Task: estimate the PET-OMat-S (machine-learned potential) result for substitutional Li on the Cu site (Li_Cu) in Cu1 Si2 Zr1 [#129] (1 in 8).
Answer: substitution energy 0.10 eV

Q: What does HSE06 hybrid DFT give for substitutional C on the P site (C_P) in ordered InP₀.₂₅As₀.₅Sb₀.₂₅ [#115] (1 in 4) (remark: doubtful: it includes the strain energy of another functional's geometry)?
A: The substitution energy is 3.71 eV.

Q: What does r2SCAN meta-GGA give for the Ba2 O7 V2(110) surface [#12] (12.3 Å film) (remark: doubtful: the cells may differ in a second way, such as a distortion that only some of them made, so their differences needn't come from the stated change)?
A: The surface energy is 0.40 J/m2.

Task: estimate the DFT (PBEsol) result for K2CdSiTe4 [I-42m].
Answer: lowest optical phonon at the zone centre (negative if imaginary) 40.08 cm⁻¹

Task: estimate the DFT (PBEsol) result for the La1 Mg1 Rh1 Si2(100) surface [#119] (6.2 Å film).
Answer: surface energy 1.57 J/m2

Task: estimate the HSE06 hybrid DFT result for substitutional S on the Se site (S_Se) in a sheet of Se2 Ta1 (1 in 24).
Answer: computed widest gap near the Fermi level 0.213 eV and computed gap between filled and empty levels 0.000 eV

Experimentally, PbSe (cubic, Fm-3m) has a density of 8.15 g/cm³.
Q: What does DFT (PBEsol) give for PbSe [Cmcm]?
A: The lattice constant a is 4.226 Å, the lattice constant b is 7.273 Å, the lattice constant c is 7.479 Å, the density is 8.270 g/cm³, the mean distance to the nearest neighbour is 3.066 Å and the mean distance from Se to its 6 nearest neighbours is 3.068 Å.

Q: What does r2SCAN+SOC give for the Nb5 S4(101) surface [#87] (9.3 Å film) (remark: doubtful: it includes the strain energy of another functional's geometry)?
A: The surface energy is 1.51 J/m2.

Q: What does r2SCAN meta-GGA give for a neutral Au-on-Pd antisite (4-fold site) in La2Pd3AuAs4 [P-4m2] (30-atom cell)?
A: The density of states within about 0.4 eV of the Fermi level is 0.347 states/eV per atom.

Task: estimate the r2SCAN meta-GGA result for substitutional Nb on the vanadium site (Nb_V) (4-fold site) in O5 Sc2 V1 [#82] (1 in 5).
Answer: lattice constant a 7.790 Å, lattice constant c 14.60 Å, mean distance from the doped site to its 4 nearest neighbours 1.854 Å and change in volume per atom 0.788 %

Task: estimate the HSE06 hybrid DFT result for substitutional Zr on the La site (Zr_La) (9-fold site) in Ga3 La4 Ni1 [#25] (1 in 16).
Answer: substitution energy 0.62 eV

Q: What does HSE06+D3 give for Al1 In1 Se5 [#9]?
A: The density is 4.664 g/cm³, the mean distance to the nearest neighbour is 2.416 Å, the lattice constant a is 3.961 Å, the lattice constant b is 15.40 Å, the lattice constant c is 12.54 Å and the β of the conventional cell is 92.73 °.

Q: What does r2SCAN meta-GGA give for a neutral Ba-on-Na antisite defect (Ba_Na) (8-fold site) in Ba6 N1 Na16 [#229] (46-atom cell)?
A: The density of states within about 0.4 eV of the Fermi level is 0.761 states/eV per atom.

Q: What does rVV10 give for ordered Y₂NiSi₀.₅Ge₁.₅ [#8]?
A: The density of states within about 0.4 eV of the Fermi level is 0.652 states/eV per atom.

Q: What does DFT (PBEsol) give for substitutional Pd on the Ir site (Pd_Ir) in Ca2 Ir1 Ni1 O6 [#12] (1 in 4) (remark: doubtful)?
A: The substitution energy is 1.09 eV.

Task: estimate the HSE06 hybrid DFT result for the neutral Pd vacancy (V_Pd) in AuCu3-type YPd₃ (32-atom cell).
Answer: density of states within about 0.4 eV of the Fermi level 0.267 states/eV per atom

Q: What does DFT (PBEsol) give for Cl substituting for Se (site 1 of 5) in Zn6Se5Te [P3m1] (5% Cl)?
A: The computed widest gap near the Fermi level is 0.308 eV and the computed gap between filled and empty levels is 0.000 eV.

Task: estimate the SOGGA result for Cu1 K2 Sb1 [#63].
Answer: formation energy -0.22 eV/atom

Task: estimate the PET-OMAD-S (machine-learned potential) result for ordered Ba₀.₅Ca₀.₅ZnGe [#164].
Answer: elastic constant C44 34.22 GPa, Poisson's ratio (Hill average) 0.199, longitudinal speed of sound in a polycrystal 4.177 km/s, transverse speed of sound in a polycrystal 2.561 km/s and elastic Debye temperature 293.7 K

Q: What does r2SCAN meta-GGA give for C1 N4 Nb1 Ti4 [#139]?
A: The density of states within about 0.4 eV of the Fermi level is 0.409 states/eV per atom.

Q: What does r2SCAN+SOC give for a neutral In vacancy (site 1 of 5) in In12GaSn3 [P4/mmm] (32-atom cell)?
A: The density of states within about 0.4 eV of the Fermi level is 0.483 states/eV per atom.

Q: What does HISS give for a neutral Bi-on-Ag antisite defect (Bi_Ag) in Ag2 Bi1 F8 Sr1 [#2] (36-atom cell)?
A: The density of states within about 0.4 eV of the Fermi level is 0.324 states/eV per atom.

Q: What does MACE-MPA-0 (machine-learned potential) give for the neutral Ga vacancy (V_Ga) (site 1 of 6) in Ga6 In1 Sb7 [#1] (28-atom cell, from the pure elements)?
A: The formation energy is 1.35 eV.

Q: What does r2SCAN meta-GGA give for ordered In₀.₂Al₀.₈P [#8]?
A: The lattice constant a is 13.03 Å, the lattice constant b is 3.929 Å and the lattice constant c is 9.631 Å.